First-principles data

[HSE] NbB2 (niobium diboride) in No. 164, Se(B) center, 1 in 36: density of states N(E) averaged over approximately E_F ± 0.4 eV = 0.331 states/eV per atom
[HISS] MoSn3S4Te4 in No. 8, neutral Mo(i) center, 24-atom cell: density of states N(E) averaged over approximately E_F ± 0.4 eV = 0.187 states/eV per atom
[optPBE-vdW] PtTa2Se6 in No. 12: density of states N(E) averaged over approximately E_F ± 0.4 eV = 0.179 states/eV per atom
[HSE] HfPd3Ga2 in No. 164, neutral V(Ga) center (next to 6 Hf and 8 Pd), 36-atom cell: density of states N(E) averaged over approximately E_F ± 0.4 eV = 0.349 states/eV per atom
[r2SCAN+D3(BJ)] BaNb4O6 in P4/mmm, B substituting for O (6-fold site), 1 in 24: density of states N(E) averaged over approximately E_F ± 0.4 eV = 0.233 states/eV per atom
[rMS-RPBEl] TaNbN2 in No. 164: density of states N(E) averaged over approximately E_F ± 0.4 eV = 0.276 states/eV per atom
[GGA-PBEsol] TaPd5Zn4 in No. 123: density of states N(E) averaged over approximately E_F ± 0.4 eV = 0.330 states/eV per atom
[r2SCAN-L] Pt3CuAl6 in No. 156, neutral Cu(Al) center (site 5 of 6), 40-atom cell: density of states N(E) averaged over approximately E_F ± 0.4 eV = 0.206 states/eV per atom
[LDA] TaNbCAs in No. 186: density of states N(E) averaged over approximately E_F ± 0.4 eV = 0.343 states/eV per atom
[GGA-PBEsol] TiPt9Pd2 in P4/mmm: density of states N(E) averaged over approximately E_F ± 0.4 eV = 1.124 states/eV per atom
[HSE] ScAg2Sb in No. 123, neutral V(Sb) center, 32-atom cell: density of states N(E) averaged over approximately E_F ± 0.4 eV = 0.313 states/eV per atom
[HSE] Sc3P2Bi in P63/mmc, neutral Sc-on-Bi antisite, 36-atom cell: density of states N(E) averaged over approximately E_F ± 0.4 eV = 0.375 states/eV per atom
[r²SCAN] Mg2Mo4Ni5Rh in No. 139: density of states N(E) averaged over approximately E_F ± 0.4 eV = 0.730 states/eV per atom, formation energy referenced to the P4/mmm phases of MgMo2Rh3 and MgMo2Ni3 = 9.363 meV/atom
[r2SCAN+SOC] TiPd14Sn in No. 123, neutral V(Pd) center (site 2 of 5), 32-atom cell: density of states N(E) averaged over approximately E_F ± 0.4 eV = 0.953 states/eV per atom
[TM] LaNi6Cu6 in No. 12, Co(Ni) center (12-fold site), 1 in 12: density of states N(E) averaged over approximately E_F ± 0.4 eV = 0.821 states/eV per atom, degree of spin polarisation around E_F = -12.56 %, maximum atom-resolved spin moment = 1.591 μ_B
[GGA-PBEsol] TiTa2W5 in No. 139, neutral V(Ti) center, 32-atom cell: density of states N(E) averaged over approximately E_F ± 0.4 eV = 0.748 states/eV per atom